DFT results

crystal & symmetry & system & functional & remark & result \\
\hline
bond scission in adsorbed SiHSiH to give 2 SiH* on Ru(10$\bar{1}$1) & - & - & RPBE//rev-vdW-DF2 & not checked against measurements; an adsorbate has partly split & reaction energy with each species adsorbed separately -0.03 eV \\
Sn in place of one Rh atom in the top plane of the Rh(111) surface & - & - & rev-vdW-DF2 & - & Sn height above the topmost atoms of the clean surface 0.41 angstrom; distance of Sn from the ideal lattice position 0.41 angstrom; d$_{min}$(Sn–Rh) 2.76 angstrom; q$_{Bader}$(Sn) 0.60 e; maximum host-atom displacement 0.04 angstrom \\
orthorhombic (Pca2_1) ZrO$_{2}$(001) ferroelectric capacitor with Ta-terminated TaN(111) electrodes at zero bias & - & 8 cation layers, rock-salt TaN strained to match the film, abrupt interfaces, single domain, polarization referenced to cubic fluorite & RPBE on r2SCAN+rVV10 geometries & the same calculation in HSE06 missed its lab check; an electrode reconstructed & E$_{C}$ − E$_{F}$ at the interface that the polarisation points away from 0.76 eV; n-type Schottky barrier with polarisation pointing towards the interface 1.30 eV; Φ$_{p}$ (P pointing away from the interface) 3.20 eV; φ$_{Bp}$ at the interface where P points from the film into the electrode 2.66 eV \\
the gas-phase dissociation WClBr4⁺ → WBr4⁺ + Cl & - & - & ωB97M-V//ωB97X-D3(BJ) & not checked against measurements; far from the other functionals & dissociation energy at 0 K 1.96 eV \\
amorphous indium gallium zinc oxide with an atomic ratio of In:Ga:Zn = 1:3:6 & - & O atom (bonded to 2 Ga and 1 Zn at 1.79 to 2.08 Å), quenched, defect-free, sample ID 2 & LAK on r2SCAN geometries & such values missed their lab check; a learned potential made the glass & nuclear quadrupole coupling constant C_Q of ¹⁷O 4.74 MHz \\
removal of one bromine atom from an isolated IrClBr$_{2}$ molecule to leave IrClBr & - & - & CCSD(T)//ωB97X-D3(BJ) & not checked against measurements & 0 K bond dissociation energy 1.99 eV \\
gallium nitride & - & Cu$_{\mathrm{Ga}}$ defect, minimum-energy configuration at every charge state & DD-r2SCAN & not checked against measurements & defect relaxation volume for q = 0 0.2 Å³; formation energy sensitivity to equibiaxial tensile strain in the (001) plane for the defect with charge 0, ∂E$_{form}$/∂ε -22 meV/%; strain derivative of the defect formation energy for uniaxial stress along [100] (tensile strain positive), charge state 0, minimum over defect orientations -21 meV/%; dE_f/dε for uniaxial stress ∥ [100] (ε > 0 in tension, q = 0, max. over orientations) 0 meV/% \\
cubic yttrium oxide & #206 & K$_{\mathrm{i}}$ defect & HSE06 & the carriers may be the host's own; a lower state may be missing; a further charge may be stable; this method missed its lab check & most positive stable charge 1 e; lower end of the stable charge-state range 0.00 e \\
Rh$_{2}$Si & #62 & Rh$_{\mathrm{i}}$ defect & PBEsol + transition-state theory with r2SCAN vibrations & the same calculation in r2SCAN missed its lab check on diffusion in compounds & base-10 logarithm of the c-axis defect diffusivity in cm²/s at 300 °C -6.2 \\
amorphous indium gallium zinc oxide with an atomic ratio of In:Ga:Zn = 5:1:6 & - & Zn atom (bonded to 4 O; 3.24 Å from the defect) at an O vacancy holding one H (charge +1; as H on metal; the missing O was bonded to 1 In, 1 Ga and 1 Zn; nearest metals Ga at 1.8 Å, In at 2.0 Å, Zn at 2.8 Å, In at 3.4 Å and Zn at 3.7 Å) & LAK on r2SCAN geometries & such values missed their lab check; a learned potential made the glass & ⁶⁷Zn C_Q -17.5 MHz \\
Al(iPr-amd)(CH3)2 adsorbed on Al/Co-terminated CoAl(110) & - & iPr-amd: N,N'-diisopropylacetamidinate & optB88-vdW//rev-vdW-DF2 & the same calculation in rev-vdW-DF2 missed its lab check & chemisorption or physisorption energy (negative if bound) -1.41 eV; formation energy w.r.t. Al(s) + CH$_{4}$(g) + NH$_{3}$(g) + H$_{2}$(g) 4.95 eV \\
bare TiN(100) & - & C atom (in C8H10O2Ru; bonded to 3 H and C; 5.6 Å above the adsorbate-free surface's top heavy atom) of the adsorbed product of the step Ru(dmbd)(CO)3 → Ru(dmbd)(CO)2* + CO* (dmbd = 2,3-dimethylbutadiene), coverage 0.86 per nm² & r2SCAN ΔSCF on r2SCAN+rVV10 geometries & not checked against measurements; the product may have lower forms; the hole is probably overscreened in this small cell; a charge-transfer final state, so the main line may lie higher & core-level C 1s binding-energy shift (relative to C bonded to 3 H and C in gaseous Ru(dmbd)(CO)3, after adding the adsorbate-free surface's work function) -2.59 eV; final-state (screening) part of the C 1s shift (relative to C bonded to 3 H and C in gaseous Ru(dmbd)(CO)3, after adding the adsorbate-free surface's work function) -1.22 eV \\